First-principles data

According to PBEsol on r2SCAN+rVV10 geometries, a free-standing (-101) film of 8 cation layers cut from monoclinic (P21/c) Hf0.5Zr0.5O2 (Hf and Zr in alternate planes, in-plane lattice relaxed, with areas as cut, bare) (remark: not checked against measurements) has a surface energy (mean of both faces) of 1.4 J/m2, an energy relative to the bulk monoclinic (P21/c) phase of 371.4 meV per cation and a magnitude of the difference between its faces' vacuum levels of 0.00 eV.
According to r2SCAN+rVV10, a freestanding (010)-oriented nonpolar Pbcn ZrO₂ thin film with a thickness of 5 cation layers (indices defined for lattice constants 5.0, 5.6, 5.2 Å, nothing adsorbed) (remark: not checked against measurements; the Pbcn crystal isn't quite a minimum; it may have no barrier to the lower form; only metastable) has a surface energy (mean of both faces) of 2.8 J/m2, an energy relative to the bulk monoclinic (P21/c) phase of 1061.8 meV per cation, an energy above the lowest structure found for this film of 466 meV per cation and a magnitude of the difference between its faces' vacuum levels of 0.03 eV.
According to r2SCAN+rVV10, an m-HfO₂ (011) slab in vacuum (P21/c, 8 cation layers) (under +1.5% biaxial strain, clean surfaces) (remark: not checked against measurements) has a surface energy (mean of both faces, relative to the equally strained crystal) of 1.9 J/m2, an energy relative to the bulk monoclinic (P21/c) phase without strain of 589.7 meV per cation, an energy of the equally strained crystal that it was cut from relative to the bulk monoclinic (P21/c) phase without strain of 15.8 meV per cation and a magnitude of the difference between its faces' vacuum levels of 0.00 eV.